InGaZnO₄ in a low-density amorphous state at 5.24 g/cm³, O atom (of a hydroxyl; neighbours Ga at 1.88 Å (which has 4 O), In at 2.17 Å (5 O); H at 0.977 Å; 0.98 Å from the defect) at interstitial H (charge +1; as a hydroxyl; nearest metals Ga at 2.3 Å, Zn at 2.5 Å, In at 2.6 Å, Ga at 2.8 Å and Zn at 3.4 Å), 1 eV broadening, energy scale calibrated to ZnO's measured peak by r²SCAN with a full core hole (remark: such values missed their lab check; a learned potential made the glass; includes a lasting rearrangement of the glass) -> X-ray absorption onset E_onset at the O K edge (0.25 Mb criterion) 533.68 eV, centre of gravity of the oxygen K-edge X-ray absorption spectrum over 528–548 eV 539.31 eV, energy of the 1st of 2 peaks in the oxygen K-edge X-ray absorption spectrum 536.3 eV, O K-edge absorption peak energy (2nd of 2 peaks) 538.8 eV
amorphous InZnO_x (In/Zn = 1/3), O atom (of a hydroxyl; neighbours Zn at 1.98 Å (which has 4 O), In at 2.17 Å (5 O), Zn at 2.33 Å (5 O); H at 0.996 Å; 1.0 Å from the defect) at interstitial H (charge +1; as a hydroxyl; nearest metals Zn at 2.5 Å, In at 2.6 Å, Zn at 2.6 Å, Zn at 2.6 Å and Zn at 2.6 Å), 1 eV broadening, energy scale calibrated to ZnO's measured peak by r²SCAN with half a core hole (remark: such values missed their lab check; a learned potential made the glass) -> X-ray absorption onset E_onset at the O K edge (0.25 Mb criterion) 533.43 eV, centre of gravity of the oxygen K-edge X-ray absorption spectrum over 528–548 eV 539.93 eV, energy of the 1st of 2 peaks in the oxygen K-edge X-ray absorption spectrum 535.2 eV, O K-edge absorption peak energy (2nd of 2 peaks) 540.1 eV
amorphous InZnO_x (In/Zn = 1/1), O atom (neighbours Zn at 2.07 Å (which has 4 O), In at 2.13 Å (5 O), In at 2.14 Å (5 O), In at 2.14 Å (5 O); 2.26 Å from the defect) at an O vacancy (charge +2; the missing O was bonded to 4 In; nearest metals In at 2.3 Å, In at 2.3 Å, In at 2.3 Å, In at 2.5 Å and In at 3.3 Å), 1 eV broadening, energy scale calibrated to ZnO's measured peak by LAK with a full core hole on r²SCAN geometries (remark: such values missed their lab check; a learned potential made the glass; the structure isn't a minimum in HSE06; includes a lasting rearrangement of the glass) -> X-ray absorption onset E_onset at the O K edge (0.25 Mb criterion) 531.44 eV, centre of gravity of the oxygen K-edge X-ray absorption spectrum over 528–548 eV 538.31 eV, energy of the 1st of 2 peaks in the oxygen K-edge X-ray absorption spectrum 533.6 eV, O K-edge absorption peak energy (2nd of 2 peaks) 539.4 eV
amorphous In-Ga oxide (In:Ga = 1:1), O atom (neighbours Ga at 1.87 Å (which has 4 O), Ga at 1.88 Å (4 O), Ga at 1.91 Å (3 O); 3.16 Å from the defect) at an O vacancy (charge 0; the missing O was bonded to 2 In and 1 Ga; nearest metals Ga at 1.5 Å, In at 1.7 Å, In at 2.7 Å, Ga at 3.1 Å and Ga at 3.2 Å), 1 eV broadening, energy scale calibrated to ZnO's measured peak by LAK with a full core hole on r²SCAN geometries (remark: such values missed their lab check; a learned potential made the glass) -> X-ray absorption onset E_onset at the O K edge (0.25 Mb criterion) 532.83 eV, centre of gravity of the oxygen K-edge X-ray absorption spectrum over 528–548 eV 538.88 eV, energy of the 1st of 3 peaks in the oxygen K-edge X-ray absorption spectrum 535.3 eV, O K-edge absorption peak energy (2nd of 3 peaks) 540.4 eV, E_peak (O K-edge absorption, peak 3 of 3) 544.4 eV
Ga₂O₃ with an amorphous structure, O atom (neighbours Ga at 1.85 Å (which has 4 O), Ga at 1.87 Å (5 O), Ga at 1.90 Å (5 O)), defect-free, quenched sample 4, 1 eV broadening, energy scale calibrated to ZnO's measured peak by r²SCAN with a full core hole (remark: such values missed their lab check; a learned potential made the glass) -> X-ray absorption onset E_onset at the O K edge (0.25 Mb criterion) 532.89 eV, centre of gravity of the oxygen K-edge X-ray absorption spectrum over 528–548 eV 539.37 eV, energy of the 1st of 2 peaks in the oxygen K-edge X-ray absorption spectrum 534.4 eV, O K-edge absorption peak energy (2nd of 2 peaks) 539.0 eV
a-InGaZnO (In:Ga:Zn = 4:1:1), O atom (neighbours Ga at 1.90 Å (which has 5 O), In at 2.12 Å (6 O), In at 2.22 Å (6 O), Zn at 2.27 Å (5 O)), defect-free, quenched sample 4, rearranged to a lower form, 1 eV broadening, energy scale calibrated to ZnO's measured peak by r²SCAN with a full core hole (remark: such values missed their lab check; a learned potential made the glass) -> X-ray absorption onset E_onset at the O K edge (0.25 Mb criterion) 531.94 eV, centre of gravity of the oxygen K-edge X-ray absorption spectrum over 528–548 eV 538.23 eV, energy of the 1st of 2 peaks in the oxygen K-edge X-ray absorption spectrum 534.2 eV, O K-edge absorption peak energy (2nd of 2 peaks) 539.4 eV
a-InGaZnO (In:Ga:Zn = 10:1:1), O atom (neighbours Zn at 1.94 Å (which has 4 O), Ga at 1.99 Å (5 O), In at 2.19 Å (6 O), In at 2.37 Å (6 O); 1.52 Å from the defect) at an O vacancy (charge +2; the missing O was bonded to 3 In and 1 Zn; nearest metals Zn at 2.1 Å, In at 2.2 Å, In at 2.3 Å, In at 2.3 Å and Ga at 3.4 Å), 1 eV broadening, energy scale calibrated to ZnO's measured peak by r²SCAN with a full core hole (remark: such values missed their lab check; a learned potential made the glass) -> X-ray absorption onset E_onset at the O K edge (0.25 Mb criterion) 532.14 eV, centre of gravity of the oxygen K-edge X-ray absorption spectrum over 528–548 eV 538.42 eV, energy of the 1st of 2 peaks in the oxygen K-edge X-ray absorption spectrum 534.4 eV, O K-edge absorption peak energy (2nd of 2 peaks) 539.3 eV
a-InGaZnO (In:Ga:Zn = 1:3:2), O atom (neighbours Ga at 1.81 Å (which has 4 O), Zn at 1.93 Å (4 O), In at 2.09 Å (5 O)), defect-free, quenched sample 4, 1 eV broadening, energy scale calibrated to ZnO's measured peak by r²SCAN with half a core hole (remark: such values missed their lab check; a learned potential made the glass) -> X-ray absorption onset E_onset at the O K edge (0.25 Mb criterion) 532.06 eV, centre of gravity of the oxygen K-edge X-ray absorption spectrum over 528–548 eV 539.17 eV, energy of the 1st of 3 peaks in the oxygen K-edge X-ray absorption spectrum 537.0 eV, O K-edge absorption peak energy (2nd of 3 peaks) 541.7 eV, E_peak (O K-edge absorption, peak 3 of 3) 546.7 eV
a-InGaZnO (In:Ga:Zn = 3:1:1), O atom (neighbours In at 2.11 Å (which has 6 O), In at 2.13 Å (6 O), In at 2.14 Å (6 O), In at 2.40 Å (6 O)), defect-free, quenched sample 3, 1 eV broadening, energy scale calibrated to ZnO's measured peak by LAK with a full core hole on r²SCAN geometries (remark: such values missed their lab check; a learned potential made the glass) -> X-ray absorption onset E_onset at the O K edge (0.25 Mb criterion) 531.53 eV, centre of gravity of the oxygen K-edge X-ray absorption spectrum over 528–548 eV 538.27 eV, energy of the 1st of 2 peaks in the oxygen K-edge X-ray absorption spectrum 533.7 eV, O K-edge absorption peak energy (2nd of 2 peaks) 539.2 eV
amorphous In-Ga-Zn oxide (In:Ga:Zn = 5:1:6), O atom (neighbours Zn at 1.95 Å (which has 4 O), In at 2.04 Å (5 O), In at 2.09 Å (6 O)), defect-free, quenched sample 4, 1 eV broadening, energy scale calibrated to ZnO's measured peak by r²SCAN with a full core hole (remark: such values missed their lab check; a learned potential made the glass) -> X-ray absorption onset E_onset at the O K edge (0.25 Mb criterion) 531.40 eV, centre of gravity of the oxygen K-edge X-ray absorption spectrum over 528–548 eV 538.30 eV, energy of the 1st of 4 peaks in the oxygen K-edge X-ray absorption spectrum 533.1 eV, O K-edge absorption peak energy (2nd of 4 peaks) 535.3 eV, E_peak (O K-edge absorption, peak 3 of 4) 538.0 eV, O K-edge NEXAFS peak position (4th of 4) 546.0 eV
amorphous In-Ga-Zn oxide (In:Ga:Zn = 5:1:3), O atom (neighbours In at 1.99 Å (which has 5 O), In at 2.04 Å (6 O), In at 2.11 Å (6 O)), defect-free, quenched sample 4, 1 eV broadening, energy scale calibrated to ZnO's measured peak by r²SCAN with a full core hole (remark: such values missed their lab check; a learned potential made the glass) -> X-ray absorption onset E_onset at the O K edge (0.25 Mb criterion) 531.26 eV, centre of gravity of the oxygen K-edge X-ray absorption spectrum over 528–548 eV 538.60 eV, energy of the 1st of 4 peaks in the oxygen K-edge X-ray absorption spectrum 533.1 eV, O K-edge absorption peak energy (2nd of 4 peaks) 538.1 eV, E_peak (O K-edge absorption, peak 3 of 4) 544.0 eV, O K-edge NEXAFS peak position (4th of 4) 546.7 eV